Co(NH3)3(OH)(H2O)2²⁺ (aq), octahedral, singlet / B3LYP-D4/C-PCM with no outer waters / shortest bond length from Co to ammonia 1.928 Å / longest bond length from Co to ammonia 1.977 Å / bond length from Co to hydroxide 1.874 Å / bond length from Co to water 1.986 Å
aqueous [Co(NH3)4(H2O)2]²⁺, octahedral, quartet / B3LYP-D4/C-PCM with no outer waters / shortest bond length from Co to ammonia 2.159 Å / longest bond length from Co to ammonia 2.166 Å / shortest bond length from Co to water 2.212 Å / longest bond length from Co to water 2.223 Å